Q: What does RPBE//r2SCAN+rVV10 give for the reaction GeH3SiH3(g) → GeH3* + SiH3* (dissociative adsorption; GeH3 goes to the Si adatom and SiH3 to the Si rest atom) at an adatom and the nearest rest atom (bare Si and bare Si) on clean Si(111)-(2×2) with adatoms (1.54 nm² cell) (remark: not checked against measurements)?
A: The binding energy before reaction (negative if bound) is 0.19 eV and the reaction energy ΔE, separated reactants → product is -1.49 eV.

Task: estimate the RPBE//r2SCAN+rVV10 result for the reaction O-H* + Co(MeCp)2 → O-Co(MeCp)* + MeCpH (first ligand exchange) on α-cristobalite SiO2(101) with 4.9 single silanols per nm² (1.63 nm² cell) (remark: not checked against measurements).
Answer: binding energy before reaction (negative if bound) 0.22 eV and reaction energy to the adsorbed product state, referenced to the separated reactants, before desorption 1.48 eV

Task: estimate the r2SCAN+rVV10 result for the etch step (*N)2(*NH)SiH + H2O(g) → (*N)2(*NH)Si(OH) + H2(g) (H2O replacing H) on β-Si3N4(0001) with 6.0 Si-H and 6.0 NH per nm² (1.50 nm² cell) (remark: not checked against measurements).
Answer: binding energy of the reactant to the surface (negative if bound) -0.42 eV, relative energy of the separated products (separated reactants = 0) -1.09 eV, energy of the separated products relative to the separated reactants for the best site found -1.21 eV, E(adsorbed products) − E(separated reactants) -1.15 eV and desorption energy of the gas-phase product 0.06 eV